At the PET-OMat-S+D3(BJ) (machine-learned potential) level, BeZnS2 (Pmc21) shows a bulk modulus of 86 GPa.